Simulation summary

O dangling bond (backed by one Hf) with Cl in place of the O near the interface of amorphous HfO2 on monolayer WSe2, 1.3 Å into the amorphous HfO2 from interface 1; HSE06+D3(BJ) (remark: one site in one model; shallow levels aren't counted); equilibrium defect charge for any Fermi-level position within the band gap of monolayer WSe2 0.00 e